According to the study of a defect (r2SCAN, against HSE06's band edges, with one trapped carrier's self-interaction removed), a Li-for-Mg substitution (Li_Mg) in orthorhombic CsLaMgTe3 in Cmcm has a defect formation enthalpy at mid-gap E_F under the growth conditions most favourable to the defect of 0.07 eV and a photon energy at the acceptor emission maximum of 1.39 eV.
At the the study of a defect (r2SCAN+rVV10, against HSE06's band edges, with one trapped carrier's self-interaction removed) level, P on Te's site in Mg2CdBe2Te5 in P21 shows a defect formation enthalpy at mid-gap E_F under the growth conditions most favourable to the defect of 0.36 eV.
At the the study of a defect (r2SCAN+rVV10, against HSE06's band edges) level, a H interstitial (H_i) in trigonal GeSb2Br2 in P-3m1 shows a defect formation enthalpy at mid-gap E_F under the growth conditions most favourable to the defect of 0.61 eV.
According to the study of a defect (r2SCAN, against HSE06's band edges), a F interstitial (F_i) in calcium-ferrite-type CaGa2O4 has a defect formation enthalpy at mid-gap E_F under the growth conditions most favourable to the defect of 4.42 eV and an interstitial incorporation energy of fluorine from its elemental phase, with the Fermi level at the centre of the band gap of 0.87 eV.
At the the study of a defect (r2SCAN+rVV10, against HSE06's band edges) level, a Cu-for-Ge substitution (Cu_Ge) in trigonal PtGe2Te2I2Br2 in P-3m1 shows a defect formation enthalpy at mid-gap E_F under the growth conditions most favourable to the defect of -0.79 eV.
At the the study of a defect (r2SCAN+rVV10, against HSE06's band edges) level, a H interstitial (H_i) in tetragonal YSnO2F in P4/nmm shows a defect formation enthalpy at mid-gap E_F under the growth conditions most favourable to the defect of 1.59 eV.
At the the study of a defect (r2SCAN, against HSE06's band edges) level, a P-for-Ge substitution (P_Ge) in rhombohedral Ba4Zn4Ge19 in R3 shows a defect formation enthalpy at mid-gap E_F under the growth conditions most favourable to the defect of -0.61 eV.
At the the study of a defect (r2SCAN, against HSE06's band edges) level, a Ga-for-Si substitution (Ga_Si) in orthorhombic Be2Al5Si2As9 in C2221 shows a defect formation enthalpy at mid-gap E_F under the growth conditions most favourable to the defect of -0.24 eV.
At the the study of a defect (r2SCAN, against HSE06's band edges) level, a Pb-for-Bi substitution (Pb_Bi) in rhombohedral Ag3BiS3 in R3c shows a defect formation enthalpy at mid-gap E_F under the growth conditions most favourable to the defect of -0.24 eV.
According to the study of a defect (r2SCAN+rVV10, against HSE06's band edges), a H interstitial (H_i) in tetragonal MgBe3Te4 in P-4m2 has a defect formation enthalpy at mid-gap E_F under the growth conditions most favourable to the defect of 1.68 eV.
According to the study of a defect (r2SCAN, against HSE06's band edges), a Ru interstitial (Ru_i) in rhombohedral Tm3AlO6 in R-3 has a defect formation enthalpy at mid-gap E_F under the growth conditions most favourable to the defect of 4.57 eV and an interstitial incorporation energy of ruthenium from its elemental phase, with the Fermi level at the centre of the band gap of 4.57 eV.
At the the study of a defect (r2SCAN+rVV10, against HSE06's band edges) level, a H interstitial (H_i) in orthorhombic GaCl in Cmcm shows a defect formation enthalpy at mid-gap E_F under the growth conditions most favourable to the defect of 0.92 eV.
At the the study of a defect (r2SCAN, against HSE06's band edges, with one trapped carrier's self-interaction removed) level, a vacancy on the In sublattice (V_In) in rhombohedral InAlO3 in R-3 shows a defect formation enthalpy at mid-gap E_F under the growth conditions most favourable to the defect of 3.68 eV.
At the the study of a defect (r2SCAN, against HSE06's band edges) level, a H interstitial (H_i) in trigonal Ca3Ga3Ge2TaO14 in P321 shows a defect formation enthalpy at mid-gap E_F under the growth conditions most favourable to the defect of 0.03 eV.
According to the study of a defect (r2SCAN, against HSE06's band edges), an Au interstitial (Au_i) in orthorhombic ZnBeO2 in Pca21 has a defect formation enthalpy at mid-gap E_F under the growth conditions most favourable to the defect of 6.02 eV and an interstitial incorporation energy of gold from its elemental phase, with the Fermi level at the centre of the band gap of 6.02 eV.
According to the study of a defect (r2SCAN+rVV10, against HSE06's band edges), a H interstitial (H_i) in orthorhombic Cd2ZnGaSbTe3 in Pmn21 has a defect formation enthalpy at mid-gap E_F under the growth conditions most favourable to the defect of 1.66 eV.
At the the study of a defect (r2SCAN, against HSE06's band edges, with one trapped carrier's self-interaction removed) level, a Li-for-Mg substitution (Li_Mg) in orthorhombic Mg3ZnO4 in Pmmm shows a defect formation enthalpy at mid-gap E_F under the growth conditions most favourable to the defect of -0.55 eV.
According to the study of a defect (r2SCAN+rVV10, against HSE06's band edges), interstitial H in AuVO3 in Pbcm has a defect formation enthalpy at mid-gap E_F under the growth conditions most favourable to the defect of 1.09 eV.
According to the study of a defect (r2SCAN, against HSE06's band edges), a F-for-N substitution (F_N) in orthorhombic ScAl3N4 in Pmn21 has a defect formation enthalpy at mid-gap E_F under the growth conditions most favourable to the defect of 1.21 eV.
At the the study of a defect (r2SCAN, against HSE06's band edges, with one trapped carrier's self-interaction removed) level, a Cu-for-Zn substitution (Cu_Zn) in orthorhombic ZnAlAsS in Pmn21 shows a defect formation enthalpy at mid-gap E_F under the growth conditions most favourable to the defect of 0.16 eV.
At the the study of a defect (r2SCAN, against HSE06's band edges) level, a H interstitial (H_i) in monoclinic Ag2Al2Se3S in C2 shows a defect formation enthalpy at mid-gap E_F under the growth conditions most favourable to the defect of 1.67 eV.
At the the study of a defect (r2SCAN+rVV10, against HSE06's band edges) level, a H interstitial (H_i) in monoclinic Sc2O2Te in P21/m shows a defect formation enthalpy at mid-gap E_F under the growth conditions most favourable to the defect of 1.56 eV.
At the the study of a defect (r2SCAN, against HSE06's band edges) level, a Cu interstitial (Cu_i) in α-quartz SiO2 shows a defect formation enthalpy at mid-gap E_F under the growth conditions most favourable to the defect of 2.28 eV and an interstitial incorporation energy of copper from its elemental phase, with the Fermi level at the centre of the band gap of 2.28 eV.
According to the study of a defect (r2SCAN, against HSE06's band edges), a Be-for-Al substitution (Be_Al) in triclinic In5Ga2Al5TeS17 in P1 has a defect formation enthalpy at mid-gap E_F under the growth conditions most favourable to the defect of 0.75 eV.
At the the study of a defect (r2SCAN, against HSE06's band edges, with one trapped carrier's self-interaction removed) level, Sb on Te's site in K2PtTe2 in Immm shows a defect formation enthalpy at mid-gap E_F under the growth conditions most favourable to the defect of 0.98 eV.
At the the study of a defect (r2SCAN, against HSE06's band edges) level, a H interstitial (H_i) in tetragonal B2AsP in P-4m2 shows a defect formation enthalpy at mid-gap E_F under the growth conditions most favourable to the defect of 2.99 eV.
According to the study of a defect (r2SCAN, against HSE06's band edges), a H interstitial (H_i) in tetragonal Mg31Zn8RuO40 in P4/mmm has a defect formation enthalpy at mid-gap E_F under the growth conditions most favourable to the defect of 3.21 eV.
At the the study of a defect (r2SCAN+rVV10, against HSE06's band edges) level, interstitial H in SnSb2I2 in P-3m1 shows a defect formation enthalpy at mid-gap E_F under the growth conditions most favourable to the defect of 0.84 eV.
According to the study of a defect (r2SCAN+rVV10, against HSE06's band edges), a Ge-for-As substitution (Ge_As) in triclinic AsTeS2 in P1 has a defect formation enthalpy at mid-gap E_F under the growth conditions most favourable to the defect of 0.87 eV.
According to the study of a defect (r2SCAN+rVV10, against HSE06's band edges), interstitial H in HfMo2O8 in P-31c has a defect formation enthalpy at mid-gap E_F under the growth conditions most favourable to the defect of -0.15 eV.
According to the study of a defect (r2SCAN, against HSE06's band edges), Be on B's site in CaB5C2N2H3 in Cmc21 has a defect formation enthalpy at mid-gap E_F under the growth conditions most favourable to the defect of 0.69 eV.
At the the study of a defect (r2SCAN, against HSE06's band edges) level, interstitial H in LiBC in P63/mmc shows a defect formation enthalpy at mid-gap E_F under the growth conditions most favourable to the defect of 1.90 eV.